DFT results

## aqueous cleavage of the Ti-N bond of Ti(OOH)(OH)2-NHTi(OH)3 (a cluster model of titanium nitride in peroxide) by acid hydrolysis with H3O⁺, hydrolytic pathway, 1 M etchant, 3 added explicit waters
r2SCAN-D4/SMD//B3LYP-D4 results
remark: this method missed its lab check; the change with temperature is unreliable; the metal has fewer neighbors than in many solids, so may react far more easily than its film; the metal may hold too few waters; ωB97M-V's barriers on metals are below measured ones; forms with a further bridge, which can be much lower, were left out
common logarithm of the transition-state theory (TST) rate per bond per second in 1 molar etchant at 80 °C: 10.3
common logarithm of the transition-state theory (TST) rate per bond per second in 1 molar etchant at 160 °C: 10.6